* 4H-SiC, Ru-on-C substitution, Wyckoff 2a site, 4-fold coordinated by Si, mean neighbour distance 1.89 Å: HSE06 closest ruthenium–silicon distance, charge state +2 2.21 Å, off-center displacement of Ru (charge state +2) 0.91 Å, closest ruthenium–silicon distance, charge state +1 2.21 Å, off-center displacement of Ru (charge state +1) 0.62 Å, closest ruthenium–silicon distance, charge state 0 2.15 Å, off-center displacement of Ru (charge state 0) 0.10 Å